First-principles data

| Compound | Space group | Method | Remark | Result |
|---|---|---|---|---|
| CaLaNi2 | Amm2, no. 38 | r2SCAN | - | mass density 5.51 g/cc; energy above the lowest-energy combination of other phases 40 meV atom⁻¹; E_coh 4.00 eV/atom; density of states at the Fermi energy 0.71 per eV per atom |
| LiH2SeI | Pmma, no. 51 | r2SCAN+D4 | - | magnetic moment per atom 0.0 μB per atom |
| La2ZnFeO6 | C2/m, no. 12 | r2SCAN | - | computed minimum vertical gap between the valence and conduction bands 0.80 eV |
| Zr3TeCl7 | P3m1, no. 156 | r2SCAN+rVV10 | the magnetic order is undecided | maximum local magnetic moment 0.50 Bohr magnetons; magnetisation μ_0M 0.11 T; energetic preference for ferromagnetism over the lowest-lying alternative ordering -1 meV per magnetic atom |